Simulation summary

SnGeSi14 (space group Amm2)
functional: optB88-vdW
remark: doubtful: it includes the strain energy of another functional's geometry
mixing enthalpy with respect to I-42m GeSi7 and I-42m SnSi7: 4.342 meV per atom